First-principles data

MgHgZn2S4(11-20) surface (#160), 9.8 Å thick layer by LDA (remark: doubtful: it includes the strain energy of another functional's geometry) → surface energy 0.56 J/m²
Hg2Zn5Te7 (#8), Al-on-Zn substitution (site 3 of 5), x_Al = 20% by HSE06 → calculated widest DOS gap near the Fermi level EF 1.072 eV, calculated energy gap between occupied and unoccupied states 0.000 eV